BiZnSbO (#129) by mBEEF (remark: doubtful: it includes the strain energy of another functional's geometry) => heat of formation -0.4 eV/atom
Ba3Al2In4 (#12) by PBEsol => heat of formation -0.4 eV/atom
MgHg7O8 (Cm) by r2SCAN => heat of formation -0.6 eV/atom
Mo3VTe8 (Pmm2) by r2SCAN (remark: doubtful: it includes the strain energy of another functional's geometry) => heat of formation -0.3 eV/atom
KNaZnCdSbP (#156) by PBEsol => heat of formation -0.3 eV/atom
Li2CuBiS4 (Pc) by r2SCAN => heat of formation -0.7 eV/atom
Sc3SnP2 (#194) by PBEsol => heat of formation -1.3 eV/atom
Al4P2AsSb (#156) by PBEsol => heat of formation -0.4 eV/atom
ZrTi3Co2Si2 (Pm) by PET-OMat-S (machine-learned potential) => heat of formation -0.6 eV/atom
TaMn4Au (#216) by HSE06 (remark: doubtful) => heat of formation 0.2 eV/atom
Al2TaNbO8 (#8) by PBEsol => heat of formation -3.0 eV/atom
Ge2Sn3ZnO6 (#99) by SevenNet-0 (machine-learned potential) (remark: doubtful: it includes the strain energy of another functional's geometry) => heat of formation -1.2 eV/atom
Sc4Ir3Pd (#65) by PET-OMat-S (machine-learned potential) => heat of formation -1.0 eV/atom
Y3Pt2Hg3 (P-62m) by LDA (remark: doubtful: it includes the strain energy of another functional's geometry) => heat of formation -0.9 eV/atom
YAl2Ga6 (#191) by PBEsol => heat of formation -0.1 eV/atom
Ti3WC2N2 (#166) by r2SCAN => heat of formation -1.3 eV/atom
Ti4CrNi3 (#123) by PBEsol => heat of formation -0.3 eV/atom
Au6Pd2Sn3Sb (#25) by r2SCAN (remark: doubtful: it includes the strain energy of another functional's geometry) => heat of formation 0.1 eV/atom
Cu2In3Si2 (#12) by optPBE-vdW (remark: doubtful: it includes the strain energy of another functional's geometry) => heat of formation 0.3 eV/atom
NaGaGeSe4 (#82) by HSE06 => heat of formation -0.7 eV/atom
ZrCo5 (#216) by HSE06 (remark: doubtful: it includes the strain energy of another functional's geometry) => heat of formation -0.1 eV/atom
TiMoCo (#156) by MACE-MPA-0 (machine-learned potential) => heat of formation 0.1 eV/atom
Sn5S3Te2 (#71) by PBEsol => heat of formation -0.4 eV/atom
Cu7Pb (#139) by LDA (remark: doubtful: it includes the strain energy of another functional's geometry) => heat of formation 0.2 eV/atom